Calculated properties

| crystal | symmetry | theory | calculated energy gap [eV] |
|---|---|---|---|
| rhombohedral YSc2GaN4 | R3m | HSE06+D3(BJ) | 1.56 |
| monoclinic GeSi2N4 | Cc | HSE | 4.89 |